Calculations on GaAl₇N₄As₄ [#160] (in the GaAl₇N₄P₄ lattice) with hybrid DFT (HSE06) yield an electronic DOS in a window of about ±0.4 eV centered on the Fermi energy of 0.070 states/eV per atom. With MS-B86bl, we obtain for Ti3MoCo2 [P4/mmm] an electronic DOS in a window of about ±0.4 eV centered on the Fermi energy of 0.899 states/eV per atom. With DFT-PBEsol, we obtain for TiRhAg₂Al₈ [#89] (in the TiRhCu₂Al₈ lattice) an electronic DOS in a window of about ±0.4 eV centered on the Fermi energy of 0.464 states/eV per atom. With DFT-PBEsol, we obtain for Ti₃GaC [#63] an electronic DOS in a window of about ±0.4 eV centered on the Fermi energy of 0.677 states/eV per atom. With rVV10, we obtain for CuO [#154] an electronic DOS in a window of about ±0.4 eV centered on the Fermi energy of 0.731 states/eV per atom and a highest Γ-point phonon frequency of the simulation cell of 440.2 cm-1. Calculations on W₈NbMo [#2] with DFT (r2SCAN) yield an electronic DOS in a window of about ±0.4 eV centered on the Fermi energy of 0.416 states/eV per atom, a highest Γ-point phonon frequency of the simulation cell of 275.6 cm-1 and an energy relative to the composition-weighted average of W₄Mo and W₄Nb in their I4/m forms of -1.517 meV per atom. Calculations on WMo₂ [#69] with rev-vdW-DF2 yield an electronic DOS in a window of about ±0.4 eV centered on the Fermi energy of 0.608 states/eV per atom. Calculations on Mg4ZnCd3Al4 [P-43m] with DFT-PBEsol yield an electronic DOS in a window of about ±0.4 eV centered on the Fermi energy of 0.361 states/eV per atom. With DFT (r2SCAN), we obtain for Sr₂CaAu₃Si₆ [#12] (in the Sr₂CaPd₃Si₆ lattice) (remark: doubtful: it relaxed to a cell whose proportions differ from the given one's by over 8%) an electronic DOS in a window of about ±0.4 eV centered on the Fermi energy of 0.280 states/eV per atom. With WC, we obtain for Y₄RuCo [#97] an electronic DOS in a window of about ±0.4 eV centered on the Fermi energy of 1.066 states/eV per atom. Calculations on Al₂In₂N₂PAs [#25] with hybrid DFT (HSE06) yield an electronic DOS in a window of about ±0.4 eV centered on the Fermi energy of 0.084 states/eV per atom, a highest Γ-point phonon frequency of the simulation cell of 570.9 cm-1 and an energy relative to the composition-weighted average of In₄N₂PAs and Al₄N₂PAs in their Pmm2 forms of 17.70 meV per atom. Calculations on CaLa2CoNi [Pm] with DFT-PBEsol yield an electronic DOS in a window of about ±0.4 eV centered on the Fermi energy of 0.929 states/eV per atom, a highest Γ-point phonon frequency of the simulation cell of 170.2 cm-1 and an energy relative to the composition-weighted average of CaLa₂Ni₂ and CaLa₂Co₂ in their Cmmm forms of 2.949 meV per atom. With DFT-PBEsol, we obtain for LaNi2PN [Cmcm] an electronic DOS in a window of about ±0.4 eV centered on the Fermi energy of 0.661 states/eV per atom, a Hill-averaged shear modulus G_H of 92.34 GPa, a Young's modulus (Voigt–Reuss–Hill average) of 234.9 GPa, a highest Γ-point phonon frequency of the simulation cell of 522.5 cm-1, a Poisson's ratio ν_H in the Hill approximation of 0.272 and a longitudinal sound speed in the polycrystalline material of 6.277 km s⁻¹. With WC, we obtain for Ba₄ZnAu [#123] an electronic DOS in a window of about ±0.4 eV centered on the Fermi energy of 1.020 states/eV per atom. With optB88-vdW, we obtain for SrAg₄Zn [#187] (remark: doubtful) an electronic DOS in a window of about ±0.4 eV centered on the Fermi energy of 0.379 states/eV per atom. Calculations on CrCu₃Se₄ [#215] with HISS yield an electronic DOS in a window of about ±0.4 eV centered on the Fermi energy of 0.308 states/eV per atom, a near-E_F spin polarization of 78.01 % and a max. atomic spin moment m_s of 2.764 μ_B. With hybrid DFT (HSE06), we obtain for Y₆P₃TeS₂ [#12] an electronic DOS in a window of about ±0.4 eV centered on the Fermi energy of 0.287 states/eV per atom and an energy relative to the composition-weighted average of Y₂PTe and Y₂PS in their R-3m forms of 33.34 meV per atom. Calculations on SnGe₅P₆ [#8] (under 3 GPa) with r²SCAN+D3(BJ) yield an electronic DOS in a window of about ±0.4 eV centered on the Fermi energy of 0.073 states/eV per atom. With r²SCAN+rVV10, we obtain for Pt₄Te₄SSe₃ [#8] an electronic DOS in a window of about ±0.4 eV centered on the Fermi energy of 0.298 states/eV per atom. Calculations on Fe2Rh6AlGa3 [I4mm] with DFT (r2SCAN) yield an electronic DOS in a window of about ±0.4 eV centered on the Fermi energy of 0.424 states/eV per atom, a near-E_F spin polarization of -44.02 %, a highest Γ-point phonon frequency of the simulation cell of 322.4 cm-1, a max. atomic spin moment m_s of 3.439 μ_B and an energy relative to the composition-weighted average of FeRh₃Al₂ and FeRh₃Ga₂ in their P4/mmm forms of 0.349 meV per atom. Calculations on PdCu4In [Cmmm] with SG4 yield an electronic DOS in a window of about ±0.4 eV centered on the Fermi energy of 0.351 states/eV per atom. With DFT-PBEsol, we obtain for Hf₂TiIr₉ [#164] an electronic DOS in a window of about ±0.4 eV centered on the Fermi energy of 0.700 states/eV per atom, a Hill-averaged shear modulus G_H of 168.0 GPa, a Young's modulus (Voigt–Reuss–Hill average) of 428.2 GPa, a highest Γ-point phonon frequency of the simulation cell of 243.4 cm-1, an energy relative to the composition-weighted average of TiIr₃ and HfIr₃ in their Pm-3m forms of 8.935 meV per atom and a Poisson's ratio ν_H in the Hill approximation of 0.274. With rVV10, we obtain for Ti₆Ga₂BC [#225] an electronic DOS in a window of about ±0.4 eV centered on the Fermi energy of 0.670 states/eV per atom and an energy relative to the composition-weighted average of Ti₃GaC and Ti₃GaB in their Pm-3m forms of -2.667 meV per atom. With DFT-PBEsol, we obtain for Zr₄Ag₄AlGa₃ [#44] (remark: doubtful: it relaxed to a cell whose proportions differ from the given one's by over 8%) an electronic DOS in a window of about ±0.4 eV centered on the Fermi energy of 0.631 states/eV per atom, a highest Γ-point phonon frequency of the simulation cell of 320.9 cm-1 and an energy relative to the composition-weighted average of ZrAgAl and ZrAgGa in their P-6m2 forms of -0.583 meV per atom.